formula  functional  remark  O adsorbate energy [eV]
osmium (0001) facet at a temperature of 230 °C, a pressure of 10000 Pa and a strain of +1.8%  VASP (RPBE)  counted from water less hydrogen  -0.06